DFT results

1. W2MoAl4Ge2 in C2: r2SCAN wavelength of the reflectance dip 490 nm, reflectivity at the bottom of the spectral dip 41 %
2. CaInAl in P-6m2: r2SCAN wavelength of the reflectance dip 430 nm, reflectivity at the bottom of the spectral dip 50 %